Relaxed structures from a DFT study of interstitial Li at the As core of the 30° Shockley partial in GaAs (F-43m)

They can include metastable forms and reference structures, such as a clean host or a free molecule. Learned potentials proposed many of the starting structures, and made any amorphous part.

The defect in the dipole's cell (As288Ga288Li, charge -3), relaxed in r2SCAN:
577
Lattice="21.4436 -19.6645 0.9696 20.3312 19.6645 -0.8532 0 0 16.0337" pbc="T T T"
As 12.494 9.405 -0.367
Ga 28.735 10.249 -0.277
As 17.191 6.127 -0.192
As 24.156 6.13 -0.153
Ga 19.51 6.939 -0.155
Ga 26.462 6.952 -0.203
As 19.491 9.395 -0.164
As 26.435 9.402 -0.203
Ga 14.827 10.213 -0.238
Ga 21.809 10.214 -0.153
As 14.853 12.675 -0.206
Ga 24.218 3.677 -0.103
As 21.818 12.668 -0.114
Ga 17.185 13.486 -0.128
Ga 24.134 13.493 -0.138
As 24.169 15.946 -0.06
Ga 15.108 0.403 0.031
As 17.245 15.941 -0.038
Ga 19.576 16.774 -0.004
As 12.813 -0.432 0.056
Ga 26.859 -2.857 0.23
Ga 12.945 -2.889 0.254
As 31.642 -3.583 0.392
Li 9.843 -0.938 0.41
Ga 10.694 -6.172 0.472
Ga 31.623 -6.065 0.491
As 10.655 -3.721 0.465
As 8.389 -6.981 0.613
Ga 6.156 -2.895 0.752
Ga 33.998 -2.806 0.863
As 6.282 -0.433 0.947
Ga 4.005 0.414 0.975
As 41.179 -0.428 1.131
Ga 38.906 0.412 1.178
As 4.237 2.875 1.216
As 34.157 -0.364 1.284
Ga 6.601 3.674 1.3
As 6.643 6.142 1.377
Ga 34.49 3.747 1.511
As 34.531 6.187 1.54
Ga 8.988 6.931 1.543
Ga 11.329 10.255 1.61
As 11.408 2.822 1.669
As 32.188 2.998 1.677
As 13.686 6.126 1.713
Ga 29.911 7.008 1.675
As 29.896 9.444 1.701
Ga 13.733 3.661 1.787
Ga 27.678 3.686 1.849
As 27.624 6.141 1.793
Ga 16.012 6.941 1.798
As 16.001 9.401 1.78
As 22.967 9.395 1.847
Ga 18.326 10.214 1.838
Ga 25.277 10.215 1.813
As 18.437 2.856 1.894
As 25.382 2.859 1.906
Ga 20.743 3.672 1.909
As 20.683 6.126 1.856
Ga 22.993 6.943 1.852
As 18.344 12.671 1.877
As 25.273 12.662 1.853
Ga 20.667 13.492 1.901
As 16.306 -0.419 2.038
As 23.223 -0.419 2.038
As 30.04 -0.405 1.951
Ga 18.589 0.403 2.019
Ga 25.519 0.406 2.003
As 20.717 15.946 1.985
Ga 23.041 16.784 1.971
Ga 11.679 0.406 2.083
As 18.725 -16.789 2.216
Ga 21.042 -15.96 2.188
As 21.047 -3.687 2.179
Ga 16.403 -2.872 2.184
Ga 23.356 -2.871 2.184
As 21.109 -13.504 2.258
Ga 16.503 -12.669 2.313
Ga 23.433 -12.687 2.272
As 16.508 -10.221 2.332
As 23.453 -10.228 2.292
Ga 18.817 -9.406 2.289
Ga 25.779 -9.415 2.338
As 18.795 -6.955 2.266
As 25.769 -6.956 2.305
Ga 14.163 -6.153 2.322
Ga 21.105 -6.139 2.251
As 14.115 -3.708 2.254
As 28.051 -3.678 2.279
Ga 30.371 -2.819 2.317
Ga 11.88 -9.422 2.441
Ga 28.094 -6.135 2.374
Ga 32.166 0.658 2.378
As 30.45 -10.253 2.474
As 11.863 -6.983 2.453
As 32.793 -6.931 2.531
Ga 7.249 -6.181 2.65
Ga 9.548 -2.942 2.573
As 7.252 -3.749 2.729
Ga 35.134 -6.149 2.757
As 35.188 -3.691 2.846
Ga 37.545 -2.891 2.946
As 9.657 -0.568 2.975
As 2.845 -0.416 2.973
Ga 0.561 0.414 3.034
Ga 7.477 0.4 2.95
As 37.774 -0.438 3.165
Ga 35.497 0.364 3.256
As 7.774 2.844 3.31
As 35.615 2.852 3.464
Ga 10.158 3.599 3.607
As 10.158 6.087 3.578
Ga 33.38 7.006 3.558
As 12.495 9.409 3.642
Ga 31.083 3.856 3.691
As 31.052 6.269 3.683
Ga 12.488 6.93 3.691
Ga 28.74 10.234 3.731
As 14.944 2.847 3.827
As 28.841 2.867 3.841
As 17.195 6.13 3.817
Ga 26.465 6.955 3.804
As 19.493 9.397 3.844
As 26.435 9.403 3.806
Ga 14.826 10.221 3.773
As 14.849 12.685 3.805
As 21.915 2.854 3.926
Ga 17.251 3.674 3.878
Ga 24.215 3.674 3.905
As 24.16 6.127 3.854
Ga 19.512 6.942 3.853
Ga 21.81 10.216 3.856
As 21.82 12.67 3.894
Ga 17.183 13.49 3.885
Ga 24.135 13.496 3.876
As 12.931 -0.449 4.032
As 19.76 -0.416 4.04
Ga 15.178 0.396 4.045
Ga 22.052 0.401 4.028
Ga 28.911 0.385 3.976
As 17.239 15.946 3.981
As 24.172 15.947 3.952
Ga 19.573 16.778 4.007
As 26.629 -0.419 4.05
As 22.188 -16.786 4.181
Ga 17.578 -15.965 4.238
Ga 24.529 -15.967 4.2
As 17.573 -3.687 4.195
As 24.533 -3.691 4.213
Ga 19.872 -2.867 4.168
Ga 26.849 -2.864 4.248
As 17.643 -13.507 4.301
As 24.592 -13.505 4.275
Ga 19.956 -12.686 4.27
Ga 26.93 -12.699 4.347
As 19.971 -10.229 4.291
Ga 15.35 -9.404 4.344
Ga 22.288 -9.413 4.292
As 15.326 -6.959 4.324
As 22.271 -6.958 4.266
Ga 17.628 -6.137 4.266
Ga 24.589 -6.145 4.293
Ga 12.96 -2.897 4.263
As 13.046 -10.223 4.428
As 26.954 -10.23 4.355
As 29.298 -6.935 4.405
As 31.656 -3.582 4.397
Ga 29.289 -9.412 4.457
Ga 10.725 -6.212 4.501
Ga 31.628 -6.067 4.497
As 10.707 -3.797 4.513
As 8.404 -6.994 4.627
Ga 6.155 -2.876 4.773
Ga 34.035 -2.845 4.857
As 6.287 -0.419 4.935
Ga 32.247 0.654 4.861
Ga 4.02 0.412 4.995
As 41.164 -0.422 5.141
Ga 38.876 0.412 5.209
As 4.24 2.873 5.23
As 34.364 -0.431 5.282
Ga 6.607 3.661 5.319
As 6.647 6.131 5.39
Ga 34.51 3.755 5.484
As 34.537 6.192 5.538
As 11.401 2.795 5.644
As 32.225 2.978 5.64
Ga 8.992 6.919 5.559
Ga 11.327 10.253 5.62
As 13.685 6.117 5.718
Ga 29.905 7.015 5.717
As 29.896 9.447 5.726
Ga 13.715 3.646 5.791
Ga 27.669 3.689 5.828
As 27.619 6.143 5.802
Ga 16.007 6.939 5.805
As 16.001 9.399 5.786
Ga 18.326 10.212 5.846
Ga 25.275 10.214 5.823
As 30.236 -0.349 5.947
Ga 11.56 0.327 5.902
As 18.438 2.856 5.904
As 25.375 2.858 5.915
Ga 20.743 3.672 5.92
As 20.683 6.126 5.865
Ga 22.993 6.942 5.858
As 22.966 9.393 5.855
As 18.346 12.667 5.883
As 25.272 12.66 5.863
Ga 20.667 13.491 5.908
Ga 18.604 0.404 6.037
Ga 25.482 0.404 6.039
As 20.719 15.944 5.991
Ga 23.041 16.783 5.98
As 16.329 -0.419 6.067
As 23.196 -0.422 6.06
As 18.718 -16.788 6.227
Ga 21.041 -15.963 6.199
As 21.041 -3.687 6.189
Ga 16.408 -2.871 6.193
Ga 23.349 -2.872 6.195
As 21.109 -13.504 6.266
Ga 16.508 -12.665 6.318
Ga 23.435 -12.687 6.28
As 16.508 -10.218 6.339
As 23.456 -10.227 6.3
Ga 18.816 -9.403 6.297
Ga 25.784 -9.414 6.348
As 18.791 -6.953 6.274
As 25.778 -6.951 6.313
Ga 14.166 -6.149 6.336
Ga 21.1 -6.139 6.26
As 14.123 -3.704 6.271
As 28.074 -3.659 6.285
Ga 30.399 -2.782 6.317
Ga 28.105 -6.122 6.381
As 30.451 -10.262 6.487
Ga 11.89 -9.45 6.458
As 11.886 -7.026 6.473
As 32.789 -6.932 6.542
Ga 9.562 -2.932 6.529
Ga 7.246 -6.173 6.652
As 7.262 -3.745 6.734
Ga 35.129 -6.148 6.776
As 35.173 -3.689 6.88
Ga 37.525 -2.878 6.962
As 9.676 -0.594 7.027
As 2.841 -0.419 6.974
Ga 7.464 0.338 6.981
Ga 0.57 0.416 7.029
As 37.698 -0.418 7.204
Ga 35.407 0.447 7.335
As 7.771 2.801 7.322
As 35.597 2.905 7.483
Ga 10.16 3.542 7.603
As 10.161 6.048 7.588
Ga 33.382 6.978 7.569
As 12.493 9.4 7.649
Ga 31.083 3.731 7.678
As 31.072 6.18 7.681
Ga 12.482 6.919 7.693
Ga 28.73 10.251 7.74
As 14.932 2.833 7.83
As 28.811 2.887 7.84
As 17.191 6.125 7.823
Ga 26.46 6.949 7.814
As 26.434 9.397 7.815
Ga 14.825 10.211 7.779
As 14.852 12.673 7.811
Ga 28.994 0.442 7.911
As 21.916 2.853 7.937
Ga 17.237 3.666 7.883
Ga 24.217 3.676 7.915
As 24.155 6.128 7.864
Ga 19.508 6.939 7.861
As 19.491 9.395 7.853
Ga 21.807 10.214 7.864
As 21.816 12.668 7.903
Ga 17.184 13.485 7.888
Ga 24.13 13.5 7.881
As 12.847 -0.429 8.015
As 26.696 -0.409 8.029
Ga 15.114 0.371 8.041
As 17.244 15.94 7.977
As 24.175 15.949 7.96
Ga 19.576 16.774 8.009
As 19.753 -0.418 8.065
Ga 22.04 0.401 8.052
As 22.193 -16.785 8.189
Ga 24.533 -15.965 8.21
As 17.572 -3.69 8.209
As 24.54 -3.685 8.219
Ga 19.869 -2.87 8.181
Ga 26.858 -2.857 8.248
Ga 17.579 -15.958 8.251
As 17.641 -13.5 8.311
As 24.593 -13.504 8.283
Ga 19.955 -12.683 8.278
As 19.971 -10.226 8.299
Ga 22.289 -9.411 8.299
As 15.325 -6.965 8.336
As 22.273 -6.954 8.273
Ga 17.626 -6.139 8.279
Ga 24.593 -6.141 8.299
Ga 12.936 -2.869 8.264
Ga 26.934 -12.707 8.358
As 13.048 -10.251 8.446
As 26.956 -10.236 8.365
Ga 15.347 -9.411 8.354
As 29.295 -6.936 8.414
As 31.642 -3.583 8.409
Ga 29.288 -9.414 8.465
Ga 10.731 -6.228 8.492
Ga 31.623 -6.067 8.508
As 10.704 -3.829 8.489
As 8.401 -6.986 8.632
Ga 6.154 -2.846 8.773
Ga 33.999 -2.806 8.879
As 6.26 -0.401 9.001
Ga 3.997 0.4 9.005
As 41.185 -0.426 9.132
Ga 38.911 0.412 9.186
As 4.234 2.865 9.239
As 34.161 -0.364 9.299
Ga 6.612 3.632 9.327
As 6.648 6.112 9.401
Ga 34.491 3.748 9.53
As 34.53 6.188 9.563
Ga 8.992 6.909 9.557
Ga 11.327 10.249 9.626
As 11.401 2.76 9.68
As 32.189 2.998 9.694
As 13.679 6.111 9.724
Ga 29.91 7.004 9.691
As 29.897 9.437 9.715
Ga 13.706 3.639 9.79
As 27.623 6.138 9.809
Ga 16.003 6.933 9.811
As 15.997 9.394 9.796
Ga 25.273 10.213 9.827
As 9.403 -0.615 9.947
As 18.43 2.854 9.909
As 25.381 2.858 9.924
Ga 20.737 3.669 9.926
Ga 27.677 3.684 9.867
As 20.679 6.123 9.873
Ga 22.99 6.94 9.869
As 22.963 9.391 9.863
Ga 18.321 10.21 9.854
As 18.339 12.667 9.894
As 25.268 12.657 9.867
Ga 20.66 13.489 9.916
As 30.042 -0.405 9.968
Ga 11.625 0.295 10.022
Ga 25.517 0.405 10.023
As 20.709 15.943 10.002
Ga 23.029 16.781 9.982
As 16.295 -0.422 10.067
As 23.22 -0.419 10.062
Ga 18.576 0.402 10.05
As 18.725 -16.789 10.231
Ga 21.042 -15.961 10.203
As 21.044 -3.686 10.199
Ga 16.399 -2.872 10.205
Ga 23.354 -2.871 10.202
As 21.109 -13.503 10.273
Ga 16.502 -12.668 10.332
Ga 23.434 -12.686 10.286
As 23.453 -10.228 10.307
Ga 18.815 -9.404 10.307
As 18.792 -6.953 10.285
As 25.77 -6.959 10.32
Ga 14.161 -6.148 10.344
Ga 21.102 -6.139 10.27
As 14.114 -3.703 10.264
As 28.051 -3.678 10.296
Ga 30.371 -2.819 10.334
As 16.506 -10.219 10.351
Ga 25.78 -9.418 10.354
Ga 28.094 -6.135 10.39
Ga 32.169 0.658 10.393
As 30.451 -10.269 10.492
Ga 11.89 -9.453 10.467
As 11.881 -7.028 10.476
As 32.792 -6.936 10.548
Ga 9.557 -2.931 10.494
Ga 7.24 -6.17 10.656
As 7.255 -3.744 10.737
Ga 35.133 -6.151 10.773
As 35.188 -3.692 10.863
Ga 37.545 -2.892 10.962
As 2.802 -0.419 10.985
Ga 7.55 0.321 11.136
Ga 0.533 0.415 11.052
As 37.78 -0.439 11.177
Ga 35.502 0.363 11.27
As 7.783 2.808 11.355
As 35.616 2.851 11.482
Ga 10.157 3.567 11.608
As 10.162 6.064 11.598
Ga 33.381 7.005 11.586
Ga 31.085 3.855 11.709
As 31.052 6.269 11.701
Ga 12.485 6.924 11.7
As 12.494 9.404 11.658
Ga 28.738 10.23 11.742
As 14.927 2.841 11.834
As 17.188 6.123 11.831
Ga 26.463 6.953 11.82
As 26.433 9.399 11.82
Ga 14.824 10.217 11.788
As 14.847 12.682 11.822
As 21.912 2.852 11.942
As 28.842 2.866 11.858
Ga 17.239 3.665 11.892
Ga 24.213 3.672 11.922
As 24.158 6.125 11.871
Ga 19.506 6.936 11.869
As 19.488 9.392 11.86
Ga 21.805 10.211 11.871
As 21.812 12.664 11.91
Ga 17.18 13.488 11.902
Ga 24.125 13.49 11.884
Ga 15.1 0.387 12.043
Ga 28.915 0.386 11.993
As 17.236 15.944 11.999
As 24.157 15.94 11.964
Ga 19.568 16.777 12.024
As 12.829 -0.448 12.069
As 19.749 -0.417 12.068
As 26.632 -0.419 12.067
Ga 22.045 0.4 12.052
As 22.184 -16.786 12.199
Ga 24.525 -15.963 12.21
As 17.569 -3.687 12.218
As 24.534 -3.692 12.229
Ga 19.868 -2.868 12.189
Ga 17.578 -15.966 12.254
As 17.644 -13.508 12.318
As 24.59 -13.503 12.29
Ga 19.956 -12.687 12.285
As 19.971 -10.23 12.307
Ga 22.288 -9.414 12.307
As 15.324 -6.956 12.346
As 22.271 -6.959 12.282
Ga 17.627 -6.136 12.289
Ga 24.59 -6.146 12.308
Ga 12.953 -2.891 12.268
Ga 26.849 -2.864 12.264
Ga 26.932 -12.705 12.358
As 26.955 -10.234 12.37
Ga 15.348 -9.401 12.365
As 29.298 -6.937 12.42
As 31.656 -3.583 12.414
As 13.046 -10.224 12.465
Ga 29.289 -9.416 12.469
Ga 10.717 -6.217 12.483
Ga 31.628 -6.068 12.513
As 10.703 -3.8 12.46
As 8.399 -7 12.629
Ga 6.134 -2.883 12.775
Ga 34.036 -2.846 12.873
Ga 32.25 0.653 12.877
As 6.182 -0.431 13.027
Ga 3.943 0.418 13.006
As 41.153 -0.423 13.165
Ga 38.868 0.41 13.231
As 4.23 2.874 13.243
As 34.368 -0.432 13.298
Ga 6.604 3.665 13.321
As 6.642 6.134 13.409
Ga 34.511 3.752 13.503
As 34.539 6.19 13.561
Ga 8.989 6.918 13.565
Ga 11.326 10.251 13.635
As 11.404 2.792 13.688
As 32.226 2.977 13.657
As 13.682 6.117 13.734
Ga 29.906 7.016 13.733
As 29.894 9.45 13.74
Ga 13.718 3.65 13.801
Ga 27.67 3.691 13.845
As 27.62 6.145 13.818
Ga 16.007 6.935 13.82
As 15.999 9.396 13.803
Ga 25.274 10.209 13.836
As 9.413 -0.596 13.928
As 18.431 2.854 13.918
As 25.376 2.859 13.932
Ga 20.74 3.668 13.936
As 20.68 6.122 13.881
Ga 22.991 6.939 13.875
As 22.963 9.39 13.871
Ga 18.324 10.208 13.862
As 18.343 12.664 13.901
As 25.265 12.654 13.873
Ga 20.665 13.488 13.924
As 30.24 -0.349 13.964
Ga 11.62 0.347 14.044
As 20.714 15.942 14.009
Ga 23.034 16.78 13.991
As 16.276 -0.42 14.074
As 23.2 -0.423 14.075
Ga 18.569 0.401 14.055
Ga 25.485 0.405 14.054
As 18.715 -16.79 14.244
Ga 21.036 -15.962 14.213
As 21.043 -3.689 14.206
Ga 16.4 -2.871 14.216
Ga 23.351 -2.873 14.211
As 21.107 -13.504 14.283
Ga 16.509 -12.666 14.335
Ga 23.432 -12.686 14.295
As 23.456 -10.226 14.316
Ga 18.818 -9.406 14.314
As 18.794 -6.955 14.292
As 25.778 -6.95 14.327
Ga 21.103 -6.141 14.278
As 14.11 -3.7 14.283
As 28.075 -3.658 14.3
Ga 30.4 -2.782 14.333
As 16.51 -10.219 14.356
Ga 25.783 -9.412 14.36
Ga 14.159 -6.146 14.356
Ga 28.106 -6.122 14.395
Ga 9.531 -2.959 14.436
As 30.45 -10.263 14.501
Ga 11.88 -9.422 14.485
As 11.863 -6.985 14.491
As 32.788 -6.934 14.559
Ga 7.24 -6.194 14.654
As 7.244 -3.765 14.734
Ga 35.128 -6.149 14.792
As 35.172 -3.689 14.898
Ga 37.524 -2.879 14.981
As 2.817 -0.42 15.004
Ga 7.472 0.384 15.002
Ga 0.549 0.416 15.062
As 37.695 -0.419 15.227
As 7.777 2.83 15.343
Ga 35.405 0.444 15.355
As 35.598 2.901 15.501
Ga 10.162 3.583 15.619
As 10.159 6.075 15.607
Ga 33.379 6.986 15.586
Ga 31.084 3.733 15.694
As 31.072 6.183 15.699
Ga 12.488 6.926 15.712
As 14.931 2.852 15.848
Ga 28.996 0.444 15.927
As 28.812 2.888 15.856
Ga 17.248 3.669 15.903
As 26.698 -0.408 16.044
As 21.917 2.854 15.952
As 19.751 -0.419 16.068
Ga 22.04 0.401 16.062
As 22.186 -16.785 16.206
Ga 24.524 -15.961 16.219
As 17.571 -3.691 16.223
As 24.542 -3.685 16.235
Ga 19.87 -2.871 16.196
Ga 17.579 -15.96 16.268
As 17.642 -13.502 16.328
As 24.589 -13.501 16.3
Ga 19.956 -12.685 16.295
As 19.974 -10.228 16.316
Ga 22.291 -9.412 16.316
As 15.325 -6.966 16.349
As 22.276 -6.956 16.29
Ga 17.627 -6.142 16.294
Ga 24.595 -6.141 16.315
Ga 26.926 -12.692 16.367
As 26.952 -10.226 16.38
Ga 15.347 -9.413 16.369
As 29.295 -6.933 16.429
As 13.043 -10.237 16.463
Ga 29.286 -9.409 16.478
